{"formula": "orthorhombic Sn3MgO4", "sg": "Amm2, no. 38", "xc": "HSE06@PBE", "calculated band gap [eV]": 1.6}
{"formula": "siderite (FeCO3)", "case": "+4.5% shear deformation between [1-100] and [0001]", "xc": "DFT (PBEsol)", "calculated band gap [eV]": 0.0}
{"formula": "cubic PbIr", "sg": "Pm-3m, no. 221", "xc": "DFT (r2SCAN)", "calculated band gap [eV]": 0.0}
{"formula": "tetragonal VTaN2", "sg": "P4/mmm, no. 123", "case": "pressurized to 2.5 GPa", "xc": "r2SCAN+rVV10", "calculated band gap [eV]": 0.0}